First-principles data

1. HfTiAsB (space group P63mc): PET-MAD-S 1.6 (machine-learned potential) G_H 105.7 GPa, Young's modulus (Voigt–Reuss–Hill average) 256.4 GPa, elastic stiffness constant C11 254.6 GPa, elastic stiffness constant C12 71.29 GPa, elastic stiffness constant C13 101.2 GPa, elastic stiffness constant C33 287.8 GPa
2. La3Au2Si4 (space group C2/m): DFT-r2SCAN a-axis length 11.42 angstrom, lattice constant b 4.287 angstrom, unit-cell parameter c 8.515 angstrom, D_calc 7.447 g/cm3, average nearest-neighbor distance 2.699 angstrom, cell angle beta (conventional cell) 98.97 deg
3. AuAgCl5 (space group C2/m): SevenNet-0 (machine-learned potential) (remark: doubtful: it relaxed to a cell whose proportions differ from the given one's by over 8%) enthalpy of formation -0.4 eV atom⁻¹
4. Ru2AgCu4 (space group R3m): DFT-r2SCAN volume per atom 13 Å³ per atom
5. In2B2P3As (space group P3m1): DFT-r2SCAN enthalpy of formation 0.0 eV atom⁻¹
6. WIn2OF5 (space group I4mm), pressure: 12 GPa: DFT-r2SCAN (V − V_0)/V_0 -25.85 %
7. C2Cl4N3P (space group Cmcm), +1% biaxial strain in (001), no Poisson relaxation: SCAN+rVV10 (remark: doubtful) conduction-band effective mass 5.24 m_0
8. BaSn (space group R-3m): DFT-PBEsol (remark: doubtful) density of states within about 0.2 eV of the Fermi energy 0.816 states/eV per atom, mean Fermi velocity ⟨v_F⟩ 5.356 10⁵ m/s, ΔE relative to P63/mmc 181.0 meV atom⁻¹
9. Ni3Pd (space group I4/mmm): DFT-PBEsol polycrystalline shear wave velocity 3.051 km/s, elastic Debye temperature θ_D 449.7 K
10. magnesium thioindate (MgIn2S4) (space group P63mc): rev-vdW-DF2 direction-averaged hole mass m_h (harmonic mean) 1.547 m_0
11. distrontium silicate (Sr2SiO4) (space group I4/mmm): vdW-DF-C09 volume per atom 12 Å³ per atom
12. Mg4Sn4Te3SSe4 (space group P1): DFT-r2SCAN volume per atom 26 Å³ per atom
13. BaSr2Ti3O9 (space group P-3m1), +2.4% biaxial strain in (0001), no Poisson relaxation: DFT-r2SCAN conduction-band effective mass 0.65 m_0
14. C3H5N9 (space group P-1), (001) in-plane biaxial strain of +1.5%: r²SCAN+D3(BJ)-ATM conduction-band effective mass 2.44 m_0
15. Mn6Ga2Al (space group C2/m): MACE-MPA-0 (machine-learned potential) volume per atom 13 Å³ per atom
16. Hf3ZrO8 (space group Pmmm): MACE-MPA-0 (machine-learned potential) volume per atom 11 Å³ per atom
17. NaLi2LaP2 (space group P-3m1): PET-OMAD-S (machine-learned potential) enthalpy of formation -0.9 eV atom⁻¹
18. Fe3PdNi12 (space group P4/mmm): EAM (force field) lowest zone-center optical phonon frequency (negative if imaginary) 79.49 cm-1
19. CaLa2MnO6 (space group R-3): MACE-MPA-0+D3(BJ) (machine-learned potential) volume per atom 13 Å³ per atom
20. CaTiMnP2 (space group I-4m2): DFT-r2SCAN (remark: doubtful: it relaxed to a cell whose proportions differ from the given one's by over 8%) net magnetic moment μ 0.6 Bohr magnetons per atom
21. In2GaAs3 (space group C2/m), (001) in-plane biaxial strain of +1%: SevenNet-0 (machine-learned potential) (remark: doubtful: this method may have relaxed the cell to another structure than the given one) volume per atom 24 Å³ per atom
22. As2Ir2O7 (space group Fd-3m): MACE-MPA-0 (machine-learned potential) volume per atom 11 Å³ per atom
23. BSe (space group R-3m), at 4 GPa: HSE06+D3 calculated VBM–CBM gap 2.2 eV
24. Ca2Ag8BiSb (space group P-4m2), +4.5% shear strain between [100] and [001]: DFT-r2SCAN average nearest-neighbor distance 2.933 angstrom, minimum first-shell distance around Bi 3.261 angstrom, maximum distance from Bi to its first-shell neighbors 3.551 angstrom